DFT results

SiH2(NHtBu)2 adsorbed on fluorinated β-Ga2O3(010), with 2.9 terminal F and 8.7 bridging F per nm², coverage 0.49 per nm², reacted: split into SiC8H21N2F (with F from the surface, on Ga) and H (on Ga), 1 Si-H bond opened by HSE06-D3//r²SCAN+rVV10 (remark: not checked against measurements; the surface is metastable, as it has a lower form; other products may be lower) → reactive adsorption energy relative to the gas-phase molecule (negative = exothermic) -3.17 eV
amorphous Al₂O₃ with 7.2 OH/nm², reaction O-H* + HfCpCl3 → O-HfCl3* + CpH (HfCpCl3 = trichloro(cyclopentadienyl)hafnium), in-plane cell area 1.11 nm², pressure of the gas 10 Pa by transition-state theory on optB88-vdW//r²SCAN+rVV10 (remark: r2SCAN+rVV10 missed its lab check on sticking probabilities; a higher saddle may lie on the way; includes a surface proton's move; one patch of a glass that a learned potential made; other bonds change too; the slab has a lower form; with estimated vibrations) → log10(k/s⁻¹) from the adsorbed state at 250 °C 2.5
H₂ on the 0.5 ML threefold-O (2×1) precovered W(110) surface, coverage 0.88 per nm², reacted: split into 2 × H (on W), 1 H-H bond opened by r²SCAN+rVV10 (remark: not checked against measurements; other products may be lower) → reactive adsorption energy relative to the gas-phase molecule (negative = exothermic) -1.09 eV
clean Mo(110) surface, reaction Hf(MeCp)2Me(OMe) → Hf(MeCp)2Me* + OMe* (Hf(MeCp)2Me(OMe) = methoxo(methyl)bis(methylcyclopentadienyl)hafnium), in-plane cell area 1.12 nm² by optB88-vdW//r²SCAN+rVV10 (remark: r2SCAN+rVV10 missed its lab check on barriers; a higher saddle may lie on the way; crowded by its periodic images) → ΔETS (vs. separated reactants) -1.64 eV
the reaction N2H4* → NH2NH* + H* on Ir(111) precovered with 13.6 F per nm², 1.03 nm² cell by rev-vdW-DF2 (remark: this method missed its lab check on clean surfaces' barriers; any barrier to entering the layer is left out) → saddle-point energy with respect to the gaseous reactant -2.18 eV
PSG with a cation fraction P/(P + Si) of 1/9 (model Si₃₂P₄O₇₄), one Kr atom, energetically preferred site in one glass model, centered 3.26 Å from the nearest atom of the unperturbed network, closest approach Kr–O at 3.29 Å, guest at rest by r²SCAN+rVV10 (remark: the glass is a bond-switching model) → Bader charge on Kr 0.01 e, maximum atomic displacement of the glass 0.05 Å, glass strain energy 0.01 eV
amorphous InGaZnO₄ generated with a cooling rate of 270 K/ps, Zn atom (bonded to 3 O; to 4 O without the defect; 2.63 Å from the defect) at an O vacancy holding one H (charge +1; as H on metal; the missing O was bonded to 1 In, 1 Ga and 2 Zn; nearest metals Zn at 1.6 Å, In at 2.2 Å, Zn at 2.6 Å, Ga at 3.1 Å and In at 3.4 Å) by HSE06 on r²SCAN geometries (remark: such values missed their lab check; a learned potential made the glass; includes a lasting rearrangement of the glass) → QCC C_Q for Zn-67 49.6 MHz
gaseous InI, name: indium monoiodide by binary-encounter-Bethe (BEB) theory on Hartree-Fock orbitals with an ωB97M-V threshold (remark: not checked against measurements) → ionization rate constant Kiz for Maxwellian electrons at Te = 2 eV 8.3e-16 m³/s, ionization rate constant Kiz for Maxwellian electrons at Te = 3 eV 5.2e-15 m³/s, ionization rate constant Kiz for Maxwellian electrons at Te = 5 eV 2.5e-14 m³/s, ionization rate constant Kiz for Maxwellian electrons at Te = 10 eV 9.8e-14 m³/s